Si5Ge6C (#6) | DFT-HSE06 | volume per atom: 19.6 Å^3/atom
CuLi8 (#139) | PET-OMat-S (machine-learned potential) | volume per atom: 17.5 Å^3/atom
kesterite CZTSe, +2.25% biaxial strain in (110), no Poisson relaxation | PET-OMat-S+D3(BJ) (machine-learned potential) | ΔE vs. the undeformed cell: 10.12 meV/atom | mean in-plane normal stress in the tension-positive convention: 2.992 GPa
SrPd4O8 (R-3m), -1.5% biaxial strain in the (0001) plane | DFT-r2SCAN | volume per atom: 14.9 Å^3/atom
Cd3Hf9CN2 (#164) | DFT-PBEsol | volume per atom: 17.3 Å^3/atom
VRbOI4 (#12) | rev-vdW-DF2 (remark: doubtful) | formation enthalpy: -1.31 eV atom⁻¹
CuHf6Te2 (#189) | DFT-PBEsol | formation enthalpy: -0.42 eV atom⁻¹
Zn3GeO (Pm-3m) | DFT-r2SCAN | volume per atom: 14.4 Å^3/atom
cesium iodate (#160) | DFT-PBEsol | hole effective mass (harmonic mean over directions): 0.808 m0
Mg5CaAs4 (#164), +1% (0001) biaxial strain | LMBJ | hole effective mass (harmonic mean over directions): 0.297 m0
AlNi6Fe5 (#71), -0.75% [001] uniaxial strain | DFT-HSE06 | total magnetic moment per atom: 1.57 μB per atom
C13H10N4O5 (#5) | rVV10 (remark: doubtful) | electron effective mass m*: 3.79 m0